Simulation summary

compound; system; method; remark; result
clean (-111) face of ZrO2 in the monoclinic phase; C atom (bonded to 3 H and O) of intact adsorbed MeOH, coverage 0.75 per nm²; r2SCAN ΔSCF on r2SCAN+rVV10 geometries; its lab check passed, but had no case like this; core-level C 1s binding energy (from the vacuum level of the adsorbate-free surface, calibrated to one measured line) 291.71 eV
hydroxylated monoclinic HfO2(-111) surface (2.3 terminal OH/nm², 2.3 bridging OH/nm²); C atom (bonded to 3 H and C) of intact adsorbed Si(nPr)Cl3, coverage 0.76 per nm²; PBEsol ΔSCF on r2SCAN+rVV10 geometries; "its lab check passed, but had no case like this; at best metastable, as a reacted form is lower"; core-level C 1s binding energy (from the vacuum level of the adsorbate-free surface, calibrated to one measured line) 289.92 eV
0.5 ML O(3-fold hollow)/Mo(110)-(2×1); "C atom (bonded to H and 2 C; one of 5 alike) of intact adsorbed benzaldehyde, coverage 0.89 per nm²"; RPBE ΔSCF on r2SCAN+rVV10 geometries; its lab check passed, but had no case like this; core-level C 1s binding energy (from the Fermi level, calibrated to one measured line) 283.90 eV
dried a-SiO2 with strained, exposed Si atoms and 1.4 free OH groups per nm²; "C atom (bonded to H and 2 C; C-C 1.37 to 1.44 Å) of intact adsorbed pyrrole, coverage 0.69 per nm²"; PBEsol ΔSCF on r2SCAN+rVV10 geometries; "its lab check passed, but had no case like this; one small patch, and a learned potential made the glass; the surface is metastable, as it has a lower form; less sure, as electrons probably drifted into a level that the hole pulls down"; core-level C 1s binding energy (from the vacuum level of the adsorbate-free surface, calibrated to one measured line) 291.56 eV
bare Ru(0001); "C atom (in C12H13Ru; bonded to 2 H and 2 C; one of 2 alike) of reacted (benzene)(1,3-cyclohexadiene)ruthenium (split into C12H13Ru (on Ru) and H (on Ru)), coverage 0.99 per nm²"; r2SCAN ΔSCF on r2SCAN+rVV10 geometries; "its lab check passed, but had no case like this; other products may be lower; the hole is probably overscreened in this small cell; a charge-transfer final state, so the main line may lie higher"; core-level C 1s binding energy (from the Fermi level, calibrated to one measured line) 285.01 eV
bare Co(0001); "C atom (in C10H9Ru; bonded to H, 2 C and Ru; one of 9 alike) of reacted RuCp2 (split into C10H9Ru (on Co) and H (on Co)), coverage 1.19 per nm²"; r2SCAN ΔSCF on r2SCAN+rVV10 geometries; "its lab check passed, but had no case like this; other products may be lower; the hole is probably overscreened in this small cell; a charge-transfer final state, so the main line may lie higher"; core-level C 1s binding energy (from the Fermi level, calibrated to one measured line) 285.07 eV
adsorbate-free Al(111); "C atom (in CO; bonded to O, and to Al of the surface) of the adsorbed product of the step Ru(dmbd)(CO)3 → Ru(dmbd)(CO)2* + CO* (dmbd = 2,3-dimethylbutadiene), coverage 0.91 per nm²"; r2SCAN ΔSCF on r2SCAN+rVV10 geometries; "its lab check passed, but had no case like this; the product may have lower forms"; core-level C 1s binding energy (from the Fermi level, calibrated to one measured line) 285.72 eV
InGaZnO4 (amorphous, bare surface); "C atom (bonded to 3 H and C; 0.6 Å above the adsorbate-free surface's top heavy atom; one of 2 alike) of intact adsorbed AlEt3, coverage 0.86 per nm²"; PBEsol ΔSCF on r2SCAN+rVV10 geometries; "its lab check passed, but had no case like this; one small patch, and a learned potential made the glass; at best metastable, as a reacted form is lower"; core-level C 1s binding energy (from the vacuum level of the adsorbate-free surface, calibrated to one measured line) 289.66 eV
gaseous ethylenediamine; "C atom (bonded to 2 H, N and C; one of 2 alike), isolated molecule"; HSE06 ΔSCF on r2SCAN+rVV10 geometries; -; "core-level C 1s binding energy (from the vacuum level, calibrated to one measured line) 291.33 eV; core-level C 1s binding-energy shift (relative to C bonded to 4 H in gaseous CH4) 0.49 eV"
Si3N4(0001) (β phase, NH2: 6.0 nm⁻², NH: 6.0 nm⁻²); "C atom (bonded to 3 H and Zn; one of 2 alike) of intact adsorbed ZnMe2, coverage 0.67 per nm²"; PBEsol ΔSCF on r2SCAN+rVV10 geometries; its lab check passed, but had no case like this; core-level C 1s binding energy (from the vacuum level of the adsorbate-free surface, calibrated to one measured line) 287.31 eV
adsorbate-free W(110); "C atom (in C8H10O2Ru; bonded to O and Ru, and to 3 W of the surface; C-O 1.38 Å, C-Ru 2.10 Å, C-surface W 2.05 to 2.33 Å) of reacted tricarbonyl(2,3-dimethylbutadiene)ruthenium (split into C8H10O2Ru (on W) and CO (on W)), coverage 0.88 per nm²"; r2SCAN ΔSCF on r2SCAN+rVV10 geometries; "its lab check passed, but had no case like this; other products may be lower"; core-level C 1s binding energy (from the Fermi level, calibrated to one measured line) 284.37 eV
p(2×2)-O/Ir(111) (0.25 ML, fcc hollow); "C atom (in C2F3O2; bonded to 3 F and C) of reacted CF3COOH (split into C2F3O2 (on Ir) and H (on O)), coverage 0.98 per nm²"; r2SCAN ΔSCF on r2SCAN+rVV10 geometries; "its lab check passed, but had no case like this; other products may be lower"; core-level C 1s binding energy (from the Fermi level, calibrated to one measured line) 291.82 eV
gaseous ethylmethylamine (HNEtMe); C atom (bonded to 3 H and N), isolated molecule; PBEsol ΔSCF on r2SCAN+rVV10 geometries; -; "core-level C 1s binding energy (from the vacuum level, calibrated to one measured line) 291.32 eV; core-level C 1s binding-energy shift (relative to C bonded to 4 H in gaseous CH4) 0.48 eV"
bare TiN(100) surface; "C atom (in C3H7Cl2Si; bonded to 2 H, C and Si) of reacted Si(nPr)Cl3 (split into C3H7Cl2Si (on Ti) and Cl (on Ti)), coverage 0.86 per nm²"; r2SCAN ΔSCF on r2SCAN+rVV10 geometries; "its lab check passed, but had no case like this; other products may be lower; the hole is probably overscreened in this small cell; a charge-transfer final state, so the main line may lie higher"; core-level C 1s binding energy (from the Fermi level, calibrated to one measured line) 284.57 eV
AlN(10-10), with one NH2 on each top Al and one H on each top N; "C atom (in C3H9Si; bonded to 3 H and Si; one of 3 alike) of the adsorbed product of the step N-H* + SiMe3(NMe2) → N-SiMe3* + HNMe2, coverage 1.08 per nm²"; HSE06 ΔSCF on r2SCAN+rVV10 geometries; "its lab check passed, but had no case like this; the product may have lower forms"; core-level C 1s binding energy (from the vacuum level of the adsorbate-free surface, calibrated to one measured line) 288.37 eV
clean α-Al2O3(0001); "C atom (bonded to 3 H and C; C-C 1.49 Å) of intact adsorbed acetone, coverage 0.73 per nm²"; r2SCAN ΔSCF on r2SCAN+rVV10 geometries; less sure, as electrons probably drifted into a level that the hole pulls down; core-level C 1s binding energy (from the vacuum level of the adsorbate-free surface, calibrated to one measured line) 291.75 eV